| Crystal | Symmetry | System | Functional | Remark | Electron affinity χ [eV] | measured |
|---|---|---|---|---|---|---|
| LiBiCl4 | C2/m | sheet, 2 layers | PBEsol+D3(BJ) | - | 4.68 | - |
| (11-20) Ga3AsSb2 surface | P3m1 | 4.2 Å film | DFT (PBEsol) | - | 3.88 | - |
| rhombohedral boron nitride | - | 2D form, 5 layers | MS2 | doubtful | 1.10 | BN (cubic, F-43m): electron affinity -0.3 eV |
| (11-20) GaIn2SbAs2 surface | P3m1 | 4.4 Å film | PBE+D3(BJ) | - | 3.71 | - |
| In4Se2TeS | - | sheet | DFT (PBE) | doubtful | 4.35 | - |
| (1 1 0) zinc blende Si0.5Ge0.5 surface | - | 9.9 Å film, hydrogen-capped | WC | - | 3.49 | - |
| TlI | Cmcm | sheet, 2 layers | rev-vdW-DF2 | - | 2.99 | TlI (Cmcm): electron affinity 3 eV (p-type) |
| coloradoite (mercury(II) telluride) | - | (1 1 0) face, 9.2 Å film | DFT (PBE) | - | 4.17 | HgTe (F-43m): electron affinity 5.5 eV |
| (0001) hexagonal germanium(IV) oxide surface | - | 5.7 Å film | DFT (PBEsol) | - | 6.05 | - |
| Ga3Sb2P | Imm2 | (010) surface, 18.7 Å film | DFT (PBEsol) | - | 4.28 | - |
| gamma-gallium monoselenide | R3m | 2D form, 3 layers | PBE0@PBE | - | 3.43 | GaSe (phase not stated): electron affinity 3.35 eV |
| (1 0 0) ordered CdS0.8Se0.2 surface | Imm2 | 4.2 Å film | DFT (PBE) | - | 3.63 | - |